Computed values

formula	symmetry	case	theory	D(E) averaged from about 0.2 eV below to about 0.2 eV above EF [states/eV per atom]	strain-induced change in total energy [meV/atom]	average in-plane stress (σxx + σyy)/2 (tensile > 0) [GPa]
Mg2HgZnO4	P4/mmm, No. 123	biaxially strained by +1% in the (100) plane	r²SCAN	0.077	0.812	1.467